Relaxed structures from a DFT study of these cases:
- atomic B on the stepped Ru(10-15) surface; 1.0 B atoms/nm²
- subsurface interstitial B under the stepped Ru(10-15) surface; 1.0 B atoms/nm²
- inward diffusion of B at the stepped Ru(10-15) surface; 1.0 B atoms/nm²
- outward diffusion of B at the stepped Ru(10-15) surface; 1.0 B atoms/nm²
- the transition state for diffusion of B into the stepped Ru(10-15) surface; 1.0 B atoms/nm²

They can include metastable forms, forms that only their symmetry keeps from distorting, and reference structures, such as a clean host or a free molecule. Many lattices were held, and may come from another functional. Learned potentials proposed many of the starting structures, and made any amorphous part.

A slab (1 B and 78 Ru atoms), relaxed in rev-vdW-DF2 with the first 21 atoms held:
79
Lattice="12.5576 0 0 -0.8766 8.0795 0 0 0 23.3" pbc="T T F"
Ru 1.042 0.113 5.5
Ru 0.75 2.806 5.5
Ru 0.458 5.499 5.5
Ru 6.737 2.093 5.634
Ru 6.444 4.787 5.634
Ru 6.152 7.48 5.634
Ru 11.262 1.222 6.303
Ru 10.97 3.915 6.303
Ru 10.678 6.608 6.303
Ru 4.691 0.509 6.437
Ru 4.399 3.202 6.437
Ru 4.107 5.895 6.437
Ru 8.925 2.331 7.106
Ru 8.632 5.024 7.106
Ru 8.34 7.717 7.106
Ru 2.354 1.618 7.24
Ru 2.061 4.311 7.24
Ru 1.769 7.004 7.24
Ru 6.879 0.746 7.909
Ru 6.587 3.439 7.909
Ru 6.295 6.133 7.909
Ru 0.289 0.03 7.951
Ru 0 2.721 7.954
Ru -0.293 5.414 7.95
Ru 4.536 1.852 8.662
Ru 4.236 4.546 8.662
Ru 3.951 7.251 8.668
Ru 10.513 1.156 8.768
Ru 10.236 3.836 8.802
Ru 9.94 6.516 8.775
Ru 2.491 0.275 9.494
Ru 2.2 2.964 9.495
Ru 1.91 5.658 9.491
Ru 8.19 2.242 9.631
Ru 7.903 4.932 9.604
Ru 7.607 7.644 9.623
Ru 0.135 1.376 10.268
Ru -0.148 4.069 10.259
Ru -0.436 6.759 10.257
Ru 6.154 0.671 10.443
Ru 5.847 3.362 10.415
Ru 5.524 6.058 10.405
Ru 9.823 7.866 11.016
Ru 10.372 2.487 11.105
Ru 10.073 5.178 11.093
Ru 3.797 1.781 11.232
Ru 3.495 4.472 11.224
Ru 3.205 7.171 11.227
Ru 7.71 6.254 11.844
Ru 8.044 3.608 11.917
Ru 1.748 0.191 12.024
Ru 8.375 0.882 11.957
Ru 1.437 2.868 12.026
Ru 1.173 5.569 12.016
Ru 6.006 2.041 12.705
Ru 5.713 4.725 12.691
Ru 5.425 7.417 12.708
Ru 11.687 3.99 12.835
Ru 11.422 6.686 12.843
Ru 11.95 1.283 12.87
B 9.255 7.211 12.932
Ru 3.922 0.444 13.528
Ru 3.625 3.145 13.527
Ru 3.346 5.829 13.523
Ru 9.648 2.505 13.644
Ru 9.346 5.124 13.721
Ru 1.597 1.55 14.244
Ru 1.274 4.228 14.238
Ru 1.014 6.9 14.232
Ru 7.251 3.563 14.369
Ru 6.985 6.254 14.39
Ru 7.449 0.835 14.458
Ru 9.865 0.153 14.595
Ru 11.909 2.662 15.003
Ru 11.61 5.348 14.992
Ru 5.285 1.988 15.124
Ru 5.047 4.685 15.108
Ru 4.703 7.355 15.128
Ru 11.413 8.058 15.064

A slab (1 B and 78 Ru atoms), relaxed in rev-vdW-DF2 with the first 21 atoms held:
79
Lattice="12.5576 0 0 -0.8766 8.0795 0 0 0 23.3" pbc="T T F"
Ru 1.042 0.113 5.5
Ru 0.75 2.806 5.5
Ru 0.458 5.499 5.5
Ru 6.737 2.093 5.634
Ru 6.444 4.787 5.634
Ru 6.152 7.48 5.634
Ru 11.262 1.222 6.303
Ru 10.97 3.915 6.303
Ru 10.678 6.608 6.303
Ru 4.691 0.509 6.437
Ru 4.399 3.202 6.437
Ru 4.107 5.895 6.437
Ru 8.925 2.331 7.106
Ru 8.632 5.024 7.106
Ru 8.34 7.717 7.106
Ru 2.354 1.618 7.24
Ru 2.061 4.311 7.24
Ru 1.769 7.004 7.24
Ru 6.879 0.746 7.909
Ru 6.587 3.439 7.909
Ru 6.295 6.133 7.909
Ru 0.293 0.031 7.946
Ru 0.003 2.723 7.943
Ru -0.291 5.417 7.945
Ru 4.539 1.853 8.664
Ru 4.247 4.549 8.664
Ru 3.961 7.242 8.671
Ru 10.529 1.144 8.791
Ru 10.236 3.837 8.786
Ru 9.943 6.53 8.792
Ru 2.5 0.273 9.49
Ru 2.209 2.963 9.503
Ru 1.914 5.654 9.492
Ru 8.196 2.257 9.619
Ru 7.905 4.942 9.619
Ru 7.61 7.639 9.619
Ru 0.143 1.378 10.246
Ru -0.15 4.07 10.247
Ru -0.441 6.764 10.247
Ru 6.146 0.671 10.421
Ru 5.857 3.36 10.441
Ru 5.564 6.048 10.422
Ru 10.383 2.489 11.085
Ru 10.09 5.185 11.085
Ru 9.79 7.877 11.09
Ru 3.794 1.766 11.234
Ru 3.501 4.472 11.233
Ru 3.206 7.159 11.217
Ru 8.336 0.907 11.912
Ru 8.042 3.598 11.93
Ru 7.753 6.292 11.913
Ru 1.748 0.187 12.01
Ru 1.444 2.879 12.006
Ru 1.16 5.577 12.011
Ru 6.015 1.977 12.695
Ru 5.715 4.746 12.697
Ru 5.454 7.406 12.678
Ru 11.997 1.301 12.806
Ru 11.694 3.997 12.814
Ru 11.41 6.694 12.805
Ru 3.89 0.42 13.523
Ru 3.563 3.11 13.535
Ru 3.304 5.809 13.524
Ru 9.65 2.397 13.633
Ru 9.352 5.119 13.63
Ru 9.03 7.793 13.663
Ru 1.568 1.53 14.234
Ru 1.272 4.227 14.229
Ru 0.97 6.914 14.231
B 5.568 3.325 14.298
Ru 7.604 0.805 14.395
Ru 7.015 6.235 14.393
Ru 7.57 3.548 14.49
Ru 11.868 2.646 14.963
Ru 11.57 5.354 14.964
Ru 11.272 8.038 14.957
Ru 4.768 7.328 15.062
Ru 5.158 1.661 15.31
Ru 4.812 4.866 15.307

A slab (1 B and 78 Ru atoms), relaxed in rev-vdW-DF2 with the first 21 atoms held:
79
Lattice="12.5576 0 0 -0.8766 8.0795 0 0 0 23.3" pbc="T T F"
Ru 1.042 0.113 5.5
Ru 0.75 2.806 5.5
Ru 0.458 5.499 5.5
Ru 6.737 2.093 5.634
Ru 6.444 4.787 5.634
Ru 6.152 7.48 5.634
Ru 11.262 1.222 6.303
Ru 10.97 3.915 6.303
Ru 10.678 6.608 6.303
Ru 4.691 0.509 6.437
Ru 4.399 3.202 6.437
Ru 4.107 5.895 6.437
Ru 8.925 2.331 7.106
Ru 8.632 5.024 7.106
Ru 8.34 7.717 7.106
Ru 2.354 1.618 7.24
Ru 2.061 4.311 7.24
Ru 1.769 7.004 7.24
Ru 6.879 0.746 7.909
Ru 6.587 3.439 7.909
Ru 6.295 6.133 7.909
Ru -0.292 5.417 7.95
Ru 0.288 0.025 7.954
Ru -0.005 2.728 7.956
Ru 4.247 4.547 8.65
Ru 4.529 1.853 8.666
Ru 3.954 7.242 8.65
Ru 10.53 1.144 8.797
Ru 10.245 3.836 8.796
Ru 9.952 6.531 8.796
Ru 2.464 0.281 9.471
Ru 2.175 2.947 9.47
Ru 1.904 5.656 9.506
Ru 8.198 2.253 9.606
Ru 7.902 4.945 9.611
Ru 7.609 7.638 9.612
Ru 0.148 1.377 10.258
Ru -0.131 4.081 10.271
Ru -0.422 6.758 10.271
Ru 6.148 0.673 10.427
Ru 5.856 3.353 10.427
Ru 5.556 6.053 10.423
Ru 10.369 2.491 11.099
Ru 10.077 5.182 11.081
Ru 9.788 7.872 11.095
Ru 3.52 4.422 11.18
Ru 3.217 7.208 11.181
Ru 3.787 1.772 11.265
Ru 8.347 0.907 11.887
Ru 8.051 3.6 11.884
Ru 7.759 6.29 11.901
Ru 1.756 0.182 12.046
Ru 1.462 2.891 12.044
Ru 1.225 5.582 12.096
B 3.903 5.873 12.634
Ru 6.005 2.015 12.714
Ru 5.741 4.692 12.713
Ru 5.446 7.423 12.714
Ru 11.98 1.302 12.814
Ru 11.679 3.997 12.821
Ru 11.386 6.685 12.82
Ru 3.918 0.44 13.578
Ru 9.621 2.407 13.635
Ru 3.628 3.106 13.573
Ru 9.323 5.097 13.646
Ru 9.026 7.796 13.649
Ru 1.551 1.53 14.257
Ru 1.182 4.119 14.311
Ru 0.87 7.001 14.311
Ru 7.601 0.826 14.36
Ru 7.308 3.519 14.359
Ru 3.052 5.78 14.405
Ru 6.986 6.209 14.378
Ru 11.81 2.627 14.981
Ru 11.486 5.337 14.977
Ru 11.223 8.048 14.98
Ru 5.351 1.942 15.145
Ru 5.128 4.6 15.224
Ru 4.824 7.381 15.224

A slab (1 B and 78 Ru atoms), relaxed in rev-vdW-DF2 with the first 21 atoms held:
79
Lattice="12.5576 0 0 -0.8766 8.0795 0 0 0 23.3" pbc="T T F"
Ru 1.042 0.113 5.5
Ru 0.75 2.806 5.5
Ru 0.458 5.499 5.5
Ru 6.737 2.093 5.634
Ru 6.444 4.787 5.634
Ru 6.152 7.48 5.634
Ru 11.262 1.222 6.303
Ru 10.97 3.915 6.303
Ru 10.678 6.608 6.303
Ru 4.691 0.509 6.437
Ru 4.399 3.202 6.437
Ru 4.107 5.895 6.437
Ru 8.925 2.331 7.106
Ru 8.632 5.024 7.106
Ru 8.34 7.717 7.106
Ru 2.354 1.618 7.24
Ru 2.061 4.311 7.24
Ru 1.769 7.004 7.24
Ru 6.879 0.746 7.909
Ru 6.587 3.439 7.909
Ru 6.295 6.133 7.909
Ru 0.29 0.03 7.948
Ru -0.001 2.723 7.949
Ru -0.293 5.416 7.951
Ru 4.532 1.853 8.657
Ru 4.242 4.551 8.658
Ru 3.951 7.238 8.657
Ru 10.525 1.142 8.793
Ru 10.234 3.838 8.792
Ru 9.929 6.528 8.78
Ru 2.493 0.271 9.491
Ru 2.201 2.961 9.488
Ru 1.909 5.656 9.495
Ru 8.195 2.253 9.621
Ru 7.897 4.954 9.634
Ru 7.608 7.629 9.633
Ru 0.141 1.375 10.255
Ru -0.151 4.069 10.255
Ru -0.446 6.762 10.251
Ru 6.138 0.672 10.404
Ru 5.846 3.352 10.403
Ru 5.564 6.053 10.442
Ru 10.369 2.489 11.079
Ru 10.09 5.186 11.098
Ru 9.797 7.871 11.096
Ru 3.792 1.773 11.228
Ru 3.488 4.46 11.214
Ru 3.197 7.159 11.214
Ru 8.33 0.902 11.902
Ru 8.036 3.599 11.902
Ru 1.751 0.189 12.013
Ru 1.474 2.879 12.01
Ru 1.168 5.575 12.017
Ru 7.726 6.287 11.986
Ru 6.011 2.014 12.697
Ru 5.678 4.665 12.662
Ru 5.378 7.431 12.662
Ru 11.994 1.304 12.818
Ru 11.704 3.996 12.82
Ru 11.414 6.689 12.826
Ru 3.916 0.427 13.545
Ru 3.63 3.111 13.548
Ru 3.332 5.808 13.515
Ru 9.656 2.411 13.624
Ru 9.395 5.023 13.634
Ru 9.087 7.883 13.631
Ru 1.567 1.531 14.233
Ru 1.282 4.225 14.232
B 6.153 6.114 14.181
Ru 1.002 6.915 14.23
Ru 7.585 0.837 14.38
Ru 7.294 3.498 14.381
Ru 11.888 2.656 14.975
Ru 11.61 5.346 14.984
Ru 11.318 8.045 14.981
Ru 5.335 1.934 15.107
Ru 4.993 4.612 15.129
Ru 7.903 6.312 15.062
Ru 4.696 7.332 15.128

A slab (1 B and 78 Ru atoms), relaxed in rev-vdW-DF2 with the first 21 atoms held:
79
Lattice="12.5576 0 0 -0.8766 8.0795 0 0 0 23.3" pbc="T T F"
Ru 1.042 0.113 5.5
Ru 0.75 2.806 5.5
Ru 0.458 5.499 5.5
Ru 6.737 2.093 5.634
Ru 6.444 4.787 5.634
Ru 6.152 7.48 5.634
Ru 11.262 1.222 6.303
Ru 10.97 3.915 6.303
Ru 10.678 6.608 6.303
Ru 4.691 0.509 6.437
Ru 4.399 3.202 6.437
Ru 4.107 5.895 6.437
Ru 8.925 2.331 7.106
Ru 8.632 5.024 7.106
Ru 8.34 7.717 7.106
Ru 2.354 1.618 7.24
Ru 2.061 4.311 7.24
Ru 1.769 7.004 7.24
Ru 6.879 0.746 7.909
Ru 6.587 3.439 7.909
Ru 6.295 6.133 7.909
Ru 0.292 0.03 7.955
Ru 0.003 2.725 7.951
Ru -0.289 5.416 7.951
Ru 4.514 1.863 8.648
Ru 4.225 4.536 8.649
Ru 3.935 7.238 8.663
Ru 10.535 1.145 8.805
Ru 10.242 3.837 8.799
Ru 9.952 6.531 8.803
Ru 2.485 0.272 9.498
Ru 2.2 2.962 9.504
Ru 1.903 5.656 9.499
Ru 8.197 2.271 9.616
Ru 7.91 4.929 9.616
Ru 7.692 7.649 9.558
Ru 0.145 1.381 10.269
Ru -0.134 4.073 10.259
Ru -0.436 6.758 10.271
Ru 6.064 0.743 10.421
Ru 5.846 3.359 10.446
Ru 5.498 5.962 10.423
Ru 10.374 2.497 11.113
Ru 10.084 5.175 11.114
Ru 9.821 7.88 11.114
Ru 3.784 1.771 11.246
Ru 3.491 4.466 11.249
Ru 3.166 7.156 11.245
B 6.525 7.521 11.224
Ru 8.04 3.599 11.918
Ru 1.739 0.192 12.036
Ru 8.427 1.019 11.976
Ru 1.442 2.88 12.037
Ru 1.161 5.569 12.037
Ru 7.864 6.2 11.977
Ru 5.987 2.033 12.739
Ru 5.699 4.684 12.741
Ru 11.978 1.302 12.847
Ru 11.695 3.998 12.841
Ru 11.398 6.689 12.847
Ru 5.273 7.386 12.825
Ru 3.911 0.422 13.562
Ru 3.618 3.117 13.562
Ru 3.327 5.814 13.562
Ru 9.353 5.085 13.748
Ru 9.058 7.797 13.705
Ru 9.64 2.429 13.75
Ru 1.549 1.536 14.263
Ru 1.267 4.215 14.264
Ru 0.978 6.918 14.258
Ru 7.546 0.83 14.414
Ru 7.265 3.512 14.41
Ru 6.963 6.194 14.415
Ru 11.872 2.652 14.998
Ru 11.585 5.353 14.997
Ru 11.308 8.039 14.999
Ru 5.313 1.944 15.154
Ru 5.023 4.624 15.155
Ru 4.771 7.329 15.229

A slab (1 B and 78 Ru atoms), relaxed in rev-vdW-DF2 with the first 21 atoms held:
79
Lattice="12.5576 0 0 -0.8766 8.0795 0 0 0 23.3" pbc="T T F"
Ru 1.042 0.113 5.5
Ru 0.75 2.806 5.5
Ru 0.458 5.499 5.5
Ru 6.737 2.093 5.634
Ru 6.444 4.787 5.634
Ru 6.152 7.48 5.634
Ru 11.262 1.222 6.303
Ru 10.97 3.915 6.303
Ru 10.678 6.608 6.303
Ru 4.691 0.509 6.437
Ru 4.399 3.202 6.437
Ru 4.107 5.895 6.437
Ru 8.925 2.331 7.106
Ru 8.632 5.024 7.106
Ru 8.34 7.717 7.106
Ru 2.354 1.618 7.24
Ru 2.061 4.311 7.24
Ru 1.769 7.004 7.24
Ru 6.879 0.746 7.909
Ru 6.587 3.439 7.909
Ru 6.295 6.133 7.909
Ru 0.29 0.043 7.928
Ru 0 2.711 7.929
Ru -0.287 5.417 7.945
Ru 4.552 1.856 8.663
Ru 4.246 4.544 8.663
Ru 3.954 7.244 8.663
Ru 10.529 1.142 8.798
Ru 10.232 3.826 8.797
Ru 9.938 6.538 8.797
Ru 2.503 0.27 9.504
Ru 2.211 2.963 9.505
Ru 1.935 5.658 9.487
Ru 8.188 2.249 9.618
Ru 7.867 4.941 9.601
Ru 7.602 7.639 9.617
Ru -0.099 3.988 10.203
Ru -0.41 6.855 10.202
Ru 0.155 1.377 10.281
Ru 6.154 0.668 10.437
Ru 5.861 3.355 10.438
Ru 5.562 6.054 10.439
Ru 10.359 2.463 11.099
Ru 9.956 5.167 11.091
Ru 9.766 7.894 11.099
Ru 3.806 1.773 11.24
Ru 3.509 4.467 11.241
Ru 3.215 7.156 11.242
B 11.914 5.38 11.571
Ru 8.331 0.903 11.923
Ru 8.047 3.603 11.928
Ru 7.753 6.287 11.927
Ru 1.766 0.208 12.046
Ru 1.478 2.863 12.046
Ru 1.306 5.588 12.078
Ru 5.998 2.009 12.712
Ru 5.717 4.705 12.715
Ru 5.415 7.403 12.716
Ru 11.974 1.298 12.885
Ru 11.653 3.879 12.941
Ru 11.336 6.787 12.942
Ru 3.942 0.427 13.549
Ru 9.628 2.393 13.65
Ru 3.648 3.119 13.551
Ru 3.378 5.815 13.603
Ru 9.318 5.099 13.702
Ru 9.038 7.806 13.651
Ru 1.607 1.532 14.267
Ru 1.295 4.215 14.284
Ru 0.999 6.926 14.283
Ru 7.533 0.819 14.391
Ru 7.263 3.506 14.383
Ru 6.97 6.206 14.386
Ru 11.611 5.345 15.041
Ru 5.324 1.942 15.142
Ru 11.963 2.632 15.084
Ru 5.052 4.628 15.148
Ru 11.371 8.072 15.084
Ru 4.754 7.328 15.153

A slab (1 B and 78 Ru atoms), relaxed in rev-vdW-DF2 with the first 21 atoms held:
79
Lattice="12.5576 0 0 -0.8766 8.0795 0 0 0 23.3" pbc="T T F"
Ru 1.042 0.113 5.5
Ru 0.75 2.806 5.5
Ru 0.458 5.499 5.5
Ru 6.737 2.093 5.634
Ru 6.444 4.787 5.634
Ru 6.152 7.48 5.634
Ru 11.262 1.222 6.303
Ru 10.97 3.915 6.303
Ru 10.678 6.608 6.303
Ru 4.691 0.509 6.437
Ru 4.399 3.202 6.437
Ru 4.107 5.895 6.437
Ru 8.925 2.331 7.106
Ru 8.632 5.024 7.106
Ru 8.34 7.717 7.106
Ru 2.354 1.618 7.24
Ru 2.061 4.311 7.24
Ru 1.769 7.004 7.24
Ru 6.879 0.746 7.909
Ru 6.587 3.439 7.909
Ru 6.295 6.133 7.909
Ru 0.28 0.034 7.953
Ru -0.004 2.723 7.955
Ru -0.302 5.412 7.953
Ru 4.539 1.858 8.675
Ru 4.248 4.544 8.673
Ru 3.974 7.244 8.656
Ru 10.522 1.146 8.8
Ru 10.23 3.832 8.801
Ru 9.91 6.525 8.78
Ru 2.52 0.37 9.456
Ru 2.216 2.965 9.518
Ru 1.957 5.565 9.455
Ru 8.198 2.255 9.624
Ru 7.904 4.941 9.623
Ru 7.607 7.641 9.628
Ru 0.122 1.399 10.272
Ru -0.164 4.046 10.271
Ru -0.572 6.751 10.275
Ru 6.146 0.667 10.447
Ru 5.859 3.359 10.443
Ru 5.563 6.053 10.446
B 1.379 6.961 10.793
Ru 10.363 2.488 11.114
Ru 10.076 5.178 11.115
Ru 9.78 7.876 11.114
Ru 3.81 1.801 11.274
Ru 3.524 4.444 11.273
Ru 3.339 7.175 11.277
Ru 8.33 0.911 11.923
Ru 8.035 3.594 11.919
Ru 7.752 6.29 11.92
Ru 1.706 0.294 12.13
Ru 1.444 2.881 12.055
Ru 1.146 5.464 12.13
Ru 6.01 2.017 12.726
Ru 5.717 4.707 12.726
Ru 5.452 7.405 12.745
Ru 11.976 1.306 12.86
Ru 11.685 3.991 12.861
Ru 11.369 6.685 12.875
Ru 3.93 0.434 13.59
Ru 3.632 3.121 13.583
Ru 3.348 5.808 13.587
Ru 9.608 2.408 13.681
Ru 9.33 5.095 13.667
Ru 9.036 7.799 13.668
Ru 1.55 1.543 14.336
Ru 1.26 4.211 14.336
Ru 0.963 6.916 14.304
Ru 7.57 0.829 14.399
Ru 7.269 3.515 14.395
Ru 6.992 6.201 14.394
Ru 11.82 2.648 15.022
Ru 11.573 5.345 15.017
Ru 11.279 8.04 15.016
Ru 5.331 1.943 15.151
Ru 5.043 4.633 15.151
Ru 4.753 7.327 15.155

A slab (1 B and 78 Ru atoms), relaxed in rev-vdW-DF2 with the first 21 atoms held:
79
Lattice="12.5576 0 0 -0.8766 8.0795 0 0 0 23.3" pbc="T T F"
Ru 1.042 0.113 5.5
Ru 0.75 2.806 5.5
Ru 0.458 5.499 5.5
Ru 6.737 2.093 5.634
Ru 6.444 4.787 5.634
Ru 6.152 7.48 5.634
Ru 11.262 1.222 6.303
Ru 10.97 3.915 6.303
Ru 10.678 6.608 6.303
Ru 4.691 0.509 6.437
Ru 4.399 3.202 6.437
Ru 4.107 5.895 6.437
Ru 8.925 2.331 7.106
Ru 8.632 5.024 7.106
Ru 8.34 7.717 7.106
Ru 2.354 1.618 7.24
Ru 2.061 4.311 7.24
Ru 1.769 7.004 7.24
Ru 6.879 0.746 7.909
Ru 6.587 3.439 7.909
Ru 6.295 6.133 7.909
Ru -0.002 2.721 7.95
Ru -0.294 5.417 7.948
Ru 0.293 0.03 7.952
Ru 4.53 1.848 8.663
Ru 4.235 4.551 8.663
Ru 3.95 7.241 8.658
Ru 10.519 1.14 8.787
Ru 10.235 3.837 8.799
Ru 9.934 6.531 8.786
Ru 2.495 0.269 9.495
Ru 2.201 2.96 9.492
Ru 1.908 5.66 9.492
Ru 8.195 2.239 9.617
Ru 7.9 4.959 9.617
Ru 7.6 7.638 9.619
Ru -0.134 4.072 10.248
Ru 0.141 1.378 10.262
Ru -0.445 6.761 10.262
Ru 6.139 0.662 10.419
Ru 5.795 3.354 10.385
Ru 5.552 6.054 10.418
Ru 10.381 2.476 11.09
Ru 10.085 5.196 11.088
Ru 9.793 7.875 11.091
Ru 3.798 1.768 11.229
Ru 3.5 4.468 11.228
Ru 3.218 7.161 11.23
Ru 7.924 3.585 11.832
Ru 8.336 0.91 11.925
Ru 7.752 6.285 11.928
Ru 1.748 0.188 12.023
Ru 1.472 2.88 12.021
Ru 1.179 5.579 12.021
Ru 6.012 2.02 12.7
B 9.754 3.785 12.716
Ru 5.719 4.699 12.701
Ru 5.417 7.399 12.711
Ru 12 1.29 12.845
Ru 11.819 4.009 12.829
Ru 11.411 6.704 12.846
Ru 3.93 0.421 13.528
Ru 3.641 3.115 13.53
Ru 3.35 5.812 13.532
Ru 9.091 7.801 13.589
Ru 9.65 2.241 14.039
Ru 9.32 5.268 14.038
Ru 1.009 6.925 14.247
Ru 1.591 1.529 14.25
Ru 1.321 4.227 14.273
Ru 7.528 0.831 14.394
Ru 7.265 3.509 14.404
Ru 6.948 6.184 14.394
Ru 11.925 2.637 15.019
Ru 11.632 5.373 15.019
Ru 11.345 8.044 15.011
Ru 5.312 1.929 15.116
Ru 5.025 4.633 15.12
Ru 4.714 7.32 15.131

A slab (1 B and 78 Ru atoms), relaxed in rev-vdW-DF2 with the first 21 atoms held:
79
Lattice="12.5576 0 0 -0.8766 8.0795 0 0 0 23.3" pbc="T T F"
Ru 1.042 0.113 5.5
Ru 0.75 2.806 5.5
Ru 0.458 5.499 5.5
Ru 6.737 2.093 5.634
Ru 6.444 4.787 5.634
Ru 6.152 7.48 5.634
Ru 11.262 1.222 6.303
Ru 10.97 3.915 6.303
Ru 10.678 6.608 6.303
Ru 4.691 0.509 6.437
Ru 4.399 3.202 6.437
Ru 4.107 5.895 6.437
Ru 8.925 2.331 7.106
Ru 8.632 5.024 7.106
Ru 8.34 7.717 7.106
Ru 2.354 1.618 7.24
Ru 2.061 4.311 7.24
Ru 1.769 7.004 7.24
Ru 6.879 0.746 7.909
Ru 6.587 3.439 7.909
Ru 6.295 6.133 7.909
Ru 0 2.72 7.949
Ru -0.293 5.418 7.949
Ru 0.293 0.029 7.95
Ru 4.541 1.854 8.675
Ru 4.239 4.546 8.657
Ru 3.946 7.244 8.661
Ru 10.523 1.141 8.788
Ru 10.231 3.836 8.787
Ru 9.949 6.528 8.796
Ru 2.495 0.27 9.502
Ru 2.202 2.961 9.495
Ru 1.905 5.656 9.494
Ru 8.2 2.254 9.626
Ru 7.898 4.942 9.614
Ru 7.609 7.643 9.615
Ru -0.138 4.066 10.243
Ru 0.148 1.373 10.261
Ru -0.435 6.759 10.258
Ru 6.15 0.671 10.427
Ru 5.844 3.362 10.425
Ru 5.543 6.057 10.412
Ru 10.36 2.489 11.077
Ru 10.078 5.173 11.082
Ru 9.783 7.869 11.078
Ru 3.801 1.774 11.233
Ru 3.498 4.469 11.23
Ru 3.215 7.162 11.234
Ru 8.364 0.931 11.881
Ru 8.049 3.587 11.868
Ru 7.741 6.282 11.884
Ru 1.745 0.187 12.024
Ru 1.464 2.879 12.028
Ru 1.164 5.559 12.032
Ru 6.029 2.02 12.702
Ru 5.706 4.733 12.684
Ru 5.436 7.421 12.694
Ru 11.958 1.29 12.82
Ru 11.707 3.988 12.797
Ru 11.392 6.672 12.828
Ru 3.928 0.434 13.535
Ru 3.641 3.132 13.534
Ru 3.355 5.836 13.537
Ru 9.357 5.076 13.624
Ru 9.085 7.734 13.617
Ru 1.588 1.522 14.231
Ru 1.279 4.221 14.247
Ru 0.979 6.921 14.244
Ru 7.655 0.906 14.392
Ru 7.205 3.54 14.407
Ru 6.973 6.231 14.35
B 9.946 1.561 14.457
Ru 11.846 2.634 14.962
Ru 11.55 5.287 14.973
Ru 11.33 8.049 14.973
Ru 5.324 1.948 15.117
Ru 5.034 4.651 15.116
Ru 4.794 7.374 15.103
Ru 9.459 3.307 15.355

A slab (1 B and 78 Ru atoms), relaxed in rev-vdW-DF2 with the first 21 atoms held:
79
Lattice="12.5576 0 0 -0.8766 8.0795 0 0 0 23.3" pbc="T T F"
Ru 1.042 0.113 5.5
Ru 0.75 2.806 5.5
Ru 0.458 5.499 5.5
Ru 6.737 2.093 5.634
Ru 6.444 4.787 5.634
Ru 6.152 7.48 5.634
Ru 11.262 1.222 6.303
Ru 10.97 3.915 6.303
Ru 10.678 6.608 6.303
Ru 4.691 0.509 6.437
Ru 4.399 3.202 6.437
Ru 4.107 5.895 6.437
Ru 8.925 2.331 7.106
Ru 8.632 5.024 7.106
Ru 8.34 7.717 7.106
Ru 2.354 1.618 7.24
Ru 2.061 4.311 7.24
Ru 1.769 7.004 7.24
Ru 6.879 0.746 7.909
Ru 6.587 3.439 7.909
Ru 6.295 6.133 7.909
Ru 0.291 0.031 7.953
Ru -0.002 2.722 7.953
Ru -0.292 5.416 7.951
Ru 4.537 1.853 8.664
Ru 4.243 4.546 8.66
Ru 3.951 7.243 8.663
Ru 10.528 1.144 8.792
Ru 10.238 3.836 8.796
Ru 9.945 6.53 8.797
Ru 2.494 0.272 9.496
Ru 2.201 2.962 9.495
Ru 1.909 5.657 9.493
Ru 8.196 2.251 9.621
Ru 7.902 4.946 9.61
Ru 7.61 7.639 9.62
Ru 0.143 1.377 10.27
Ru -0.147 4.07 10.261
Ru -0.439 6.765 10.26
Ru 6.146 0.668 10.43
Ru 5.844 3.358 10.421
Ru 5.552 6.053 10.421
Ru 10.377 2.49 11.089
Ru 10.078 5.182 11.085
Ru 9.793 7.876 11.087
Ru 3.798 1.774 11.229
Ru 3.502 4.467 11.225
Ru 3.213 7.159 11.226
Ru 8.337 0.906 11.909
Ru 8.028 3.605 11.882
Ru 7.734 6.281 11.883
Ru 1.754 0.193 12.026
Ru 1.461 2.88 12.026
Ru 1.17 5.577 12.011
Ru 6.009 2.016 12.703
Ru 5.714 4.708 12.697
Ru 5.429 7.403 12.702
Ru 11.991 1.303 12.841
Ru 11.69 3.997 12.837
Ru 11.397 6.689 12.835
Ru 3.933 0.429 13.531
Ru 3.64 3.113 13.531
Ru 3.346 5.812 13.526
Ru 9.347 5.103 13.62
Ru 9.62 2.455 13.661
Ru 9.046 7.75 13.656
Ru 1.31 4.248 14.225
Ru 1.022 6.903 14.226
Ru 1.569 1.533 14.25
Ru 7.56 0.823 14.387
Ru 7.256 3.518 14.364
Ru 6.962 6.198 14.362
Ru 11.907 2.674 15.029
Ru 11.616 5.352 14.979
Ru 11.323 8.023 15.029
B 10.427 1.134 15.055
Ru 5.326 1.94 15.12
Ru 5.025 4.63 15.117
Ru 4.741 7.324 15.118
